DFT results

K5IO6 in C2/m; DFT-r2SCAN; splitting of the top two valence bands 0.00 eV
monoclinic Sr(N₃)Cl in P2₁/m, monoclinic; DFT-r2SCAN; splitting of the top two valence bands 0.00 eV
trigonal terbium dysprosium silver oxide TbDyAg₂O₄ in P3̄m1, trigonal; DFT-r2SCAN; splitting of the top two valence bands 0.00 eV
orthorhombic strontium indium arsenide Sr₅In₂As₆ in Pbam, orthorhombic; r2SCAN+rVV10; splitting of the top two valence bands 0.00 eV
monoclinic Tb(CH₃ON)₂(HCO₂)₃ in C2, monoclinic; DFT-r2SCAN; splitting of the top two valence bands 0.03 eV
Fr4KBr5 in I4/m; r2SCAN+rVV10; splitting of the top two valence bands 0.00 eV
tetragonal actinium molybdenum nitride Ac₃MoN₅ in I4/mcm, tetragonal; DFT-r2SCAN; splitting of the top two valence bands 0.00 eV
rhombohedral silver aluminum fluoride Ag₃Al₂F₉ in R3̄c, rhombohedral; DFT-r2SCAN; splitting of the top two valence bands 0.00 eV
monazite-type SmPO₄; DFT-r2SCAN; splitting of the top two valence bands 0.03 eV
tetragonal K₂H₂S in I4/mmm, tetragonal; DFT-r2SCAN; splitting of the top two valence bands 0.10 eV
orthorhombic Ba₂MgSbAs in Cmc2₁, orthorhombic; r2SCAN+rVV10; splitting of the top two valence bands 0.03 eV
monoclinic thallium barium bismuth oxide TlBa₂BiO₆ in C2/m, monoclinic; DFT-r2SCAN; splitting of the top two valence bands 0.06 eV
orthorhombic Li₂CuBr₂Cl in Cmc2₁, orthorhombic; DFT-r2SCAN; splitting of the top two valence bands 0.00 eV
orthorhombic BPS₄ in P222, orthorhombic; r2SCAN+rVV10; splitting of the top two valence bands 0.55 eV
monoclinic C₂H₁₂F₅N₆Sb in C2/m, monoclinic; r2SCAN+rVV10; splitting of the top two valence bands 0.09 eV
rhombohedral Tl₂Ti(BO₃)₂ in R3̄m, rhombohedral; r2SCAN+rVV10; splitting of the top two valence bands 0.36 eV
tetragonal zinc indium gallium sulfide ZnInGaS₄ in I4̄, tetragonal; DFT-r2SCAN; splitting of the top two valence bands 0.00 eV
Cs3HgZn2F9 in P-3m1; DFT-r2SCAN; splitting of the top two valence bands 0.00 eV
orthorhombic Ba₅Bi₄ intermetallic in Cmce, orthorhombic; r2SCAN+rVV10; splitting of the top two valence bands 0.40 eV
AgBO2 in C2/m; DFT-r2SCAN; splitting of the top two valence bands 0.53 eV
PbTiO4 in I41md; DFT-r2SCAN; splitting of the top two valence bands 0.34 eV
triclinic C₈H₁₄O₁₂Zn in P1̄, triclinic; r2SCAN+rVV10; splitting of the top two valence bands 0.15 eV
AgRhO2 in P63/mmc; DFT-r2SCAN; splitting of the top two valence bands 0.00 eV
tetragonal lanthanum actinium bismuth nitride LaAcBiN in P4/nmm, tetragonal; r2SCAN+rVV10; splitting of the top two valence bands 0.02 eV
tetragonal RbCdClF₂ in P4mm, tetragonal; DFT-r2SCAN; splitting of the top two valence bands 0.00 eV
RbNaCdTe2 in I-4m2; r2SCAN+rVV10; splitting of the top two valence bands 0.17 eV
tetragonal magnesium zinc molybdenum nitride Mg₂ZnMoN₄ in I4̄2m, tetragonal; DFT-r2SCAN; splitting of the top two valence bands 0.15 eV
tetragonal zinc indium gallium telluride ZnInGaTe₄ in I4̄, tetragonal; r2SCAN+rVV10; splitting of the top two valence bands 0.00 eV
monoclinic rubidium potassium vanadium oxide RbKV₂O₆ in C2/c, monoclinic; DFT-r2SCAN; splitting of the top two valence bands 0.00 eV
Pr(OH)3 in P63/m; DFT-r2SCAN; splitting of the top two valence bands 0.57 eV
orthorhombic rubidium copper tantalum telluride RbCu₂TaTe₄ in Ama2, orthorhombic; r2SCAN+rVV10; splitting of the top two valence bands 0.06 eV
La3BeSbS7 in P63; DFT-r2SCAN; splitting of the top two valence bands 0.66 eV